DFT results

With r²SCAN, we obtain for CuSiZr [Pnma] a width of the central 80% of the occupied Cu d states of 2.23 eV.